With ωB97M-V//ωB97X-D3(BJ), we obtain for the reactant complex of the gas-phase oxidative addition RuCl4 + H2O → RuH(OH)Cl4 (singlet) (remark: not checked against measurements; a ground state's spin is unsure) an enthalpy at 298 K relative to the separated reactants of -57.7 kJ/mol.
With rev-vdW-DF2, we obtain for solid Mn2(C7H12N3)2(C5H5)2 (C7H12N3 has SMILES C1CN=C2[N-]CCCN2C1) (molecular crystal in the P-1 structure, primitive cell of 1 formula unit) (remark: the crystal's bond lengths may be wrong, to judge by measurements) a shortest intermolecular Mn-C contact of 4.16 Å.
Calculations on aqueous-phase H$_2$SO$_5$ oxidation of the Ge-H bond in the Ge(GeH$_3$)$_3$-H cluster model of Ge (1 mol dm⁻³ preassociated etchant, 3 further water molecules treated explicitly, oxidation in one elementary step) with ωB97M-V/SMD//B3LYP-D4 (remark: this method missed its lab check; probably too high, as this functional overestimates saddles with a long O-O bond) yield a Gibbs energy of the transition state relative to the separated reactants (Ge-O forms, H-O forms, Ge-H breaks and O-O breaks, 25 °C) of 114.9 kJ/mol.
With r²SCAN+rVV10, we obtain for interstitial silicon (Si$_{\mathrm{i}}$) in B1 PbS a distance from the Si atom to its nearest neighbour, S (charge +4) of 2.13 Å and a distance from the Si atom to its nearest neighbour, S (charge +2) of 2.14 Å.